First-principles data

Formula; Space group; System; Method; Result
Sc2SbS; Pmmn; -; optB88-vdW; average volume per atom 22.0 Å³/atom
GeSSe; Ima2; same cell size and shape as SiSSe; DSH+SOC; calculated minimum vertical band gap 3.214 eV
C6H14N4O4S2; P-1; 0.5 GPa; evGW0@r2SCAN; calculated minimum vertical band gap 6.070 eV
Rh2MnIn; P4/mmm; -; DFT-r2SCAN; "stiffness matrix element C12 129.5 GPa; stiffness matrix element C13 135.6 GPa; stiffness matrix element C33 258.9 GPa; stiffness matrix element C44 103.8 GPa; maximum local spin moment 3.980 μB; polycrystalline Poisson's ratio ν (Hill average) 0.292"
ScPt6Ag; P4/mmm; -0.8% biaxial strain in the (001) plane; DFT (LDA); average volume per atom 14.9 Å³/atom
VCl3 (vanadium trichloride); R-3; -; r2SCAN+rVV10; magnetization M 0.50 μB/atom
MoReS4; P21/m; 8 GPa; rev-vdW-DF2; density of states within about 0.4 eV of the Fermi energy 0.295 states/eV per atom
W4SO7; R3; -; PET-OMat-S (machine-learned potential); compression modulus 205 GPa
Mg3Pt3Al2; Immm; -; DFT-PBEsol; E_form -0.75 eV/atom
LiCa2CuO4; P4/mmm; -; DFT-PBEsol; "stiffness matrix element C44 37.58 GPa; polycrystalline Poisson's ratio ν (Hill average) 0.268; vL (polycrystal) 7.075 km s⁻¹; transverse wave speed cT in a polycrystalline solid 3.983 km s⁻¹; Debye temperature derived from elastic moduli 587.7 K"
hexagonal tungsten mononitride; P-6m2; strained +6.75% in shear between [0001] and [1-100]; WC; "density of states within about 0.2 eV of the Fermi energy 0.537 states/eV per atom; avg. Fermi velocity vF 6.458 10⁵ m/s"
Sc3As2Se; P-3m1; uniaxially strained by +1.5% along [11-20]; DFT-r2SCAN; "length of lattice vector a 3.881 angstrom; c 9.466 angstrom; mass density 4.848 g/cc; mean nearest-neighbour (NN) spacing 2.706 angstrom; minimum first-shell coordination distance d_min of Sc 2.674 angstrom; maximum first-shell bond length around scandium 2.827 angstrom"